Simulation summary

Q: What does rev-vdW-DF2 give for an isolated sheet of NbS2 (R-3m) (1L)?
A: The cleavage energy is 0.4 J/m².

Q: What does DFT (PBEsol) give for ordered Mg0.5Hg0.5S (Pmc21)?
A: The bulk modulus is 58 GPa.

Task: estimate the DFT (r2SCAN) result for As replacing Cu in rhombohedral perovskite CuLaO3 (substitution level 1/8).
Answer: near-Fermi-level density of states (DOS, window half-width ≈ 0.4 eV) 0.260 states/eV per atom

Task: estimate the DFT (r2SCAN) result for Ru2PtNiAl4 (P4mm).
Answer: near-Fermi-level density of states (DOS, window half-width ≈ 0.4 eV) 0.398 states/eV per atom

Q: What does DFT (LDA) give for Cu3MnN (Pm-3m) (remark: doubtful: it includes the strain energy of another functional's geometry)?
A: The ΔE_mix vs. Pm-3m Cu4N and Pm-3m Mn4N is 267.9 meV atom⁻¹.

Q: What does HSEsol+SOC give for Mn replacing vanadium in VNbP (P31m) (substitution level 1/9)?
A: The near-Fermi-level density of states (DOS, window half-width ≈ 0.4 eV) is 0.344 states/eV per atom.

Task: estimate the DFT (LDA) result for Ba3P2S8 (P-3m1).
Answer: median energy of optical transitions 5.943 eV

Task: estimate the hybrid DFT (HSE06) result for a neutral interstitial B atom in InY2LaO (P4/mmm) (30-site supercell, all Δμ = 0 relative to the elemental phases) (remark: doubtful: it includes the strain energy of another functional's geometry).
Answer: formation energy E_f 0.3 eV

Task: estimate the BEEF-vdW result for Hf replacing La (14-fold site) in RhLa6Te2 (P31m) (substitution level 1/18).
Answer: near-Fermi-level density of states (DOS, window half-width ≈ 0.4 eV) 1.185 states/eV per atom

Q: What does rev-vdW-DF2 give for a neutral interstitial Li atom in Al3P2As (Pm) (48-site supercell, all Δμ = 0 relative to the elemental phases) (remark: doubtful: it includes the strain energy of another functional's geometry)?
A: The formation energy E_f is 0.2 eV.

Task: estimate the DFT (PBEsol) result for Na2ThP2 (P-3m1).
Answer: G_VRH 31.28 GPa, VRH Young's modulus 77.55 GPa, single-crystal elastic constant C11 109.2 GPa, single-crystal elastic constant C12 33.02 GPa and single-crystal elastic constant C13 30.01 GPa

Q: What does DFT (r2SCAN) give for neutral antisite Ca on the Ir sublattice in Zn8Ir4Ca (I4/mmm) (supercell of 26 atoms)?
A: The near-Fermi-level density of states (DOS, window half-width ≈ 0.4 eV) is 0.384 states/eV per atom.